{"compound": "4H-silicon carbide", "system": "biaxial ε∥ = +0.75%, (0001) plane", "method": "HSE06@PBE", "calculated E_gap [eV]": 3.2, "experiment": "unstrained SiC (4H, P63mc): band gap 3.26 eV (indirect)"}
{"compound": "ZrSi3Ge4", "space_group": "Pmm2", "method": "DFT (PBE)", "remark": "doubtful: it includes the strain energy of another functional's geometry", "ΔHf [eV per atom]": 0.2}